4H-carborundum, Br_C center, 4H host, defect with net charge +3 on the hexagonal carbon lattice site / PBEsol (partly with r2SCAN force constants) + T-matrix (remark: not checked against measurements; the defect's scattering is probably a little low; a weak resonance can come from the cell's size; from a small supercell, whose images affect the defect strongly) / frequency of resonant phonon scattering 4.6 THz